Computed values

With HSE03, we obtain for Ag1 Bi1 F2 S1(100) surface [Cmcm] (7.6 Å thick film) a CBM depth below vacuum of 3.1 eV. Calculations on Ag-site Cd in Ag1 Ba1 Mg2 Zn1 [I4mm] (1-in-9 replacement) with HSE06 hybrid DFT yield a substitutional energy of 0.0 eV. With DD-PBE0, we obtain for Se-site As (site 2 of 3) in Cd5 Se5 Te1 Zn1 [P3] (1-in-15 replacement) a total magnetic moment per cell of 1 μ_B and a max. atomic spin moment ms of 0.208 μ_B. Calculations on a neutral Hf-site vacancy in H2 Hf1 Se1 [R-3m] (32-atom host supercell) with HISS (remark: doubtful: the moment doesn't fit the electron count, so bands are partly filled on this k-mesh) yield a computed width of the largest electronic gap close to EF of 0.406 eV, a computed HOMO-LUMO energy gap ΔEHL of 0.000 eV, a total magnetic moment per cell of 0.750 μ_B and a max. atomic spin moment ms of 0.547 μ_B.